First-principles data

[r2SCAN+rVV10] PdSnSe2 (space group Pmn21), (101) surface: surface energy γ = 0.6 J/m²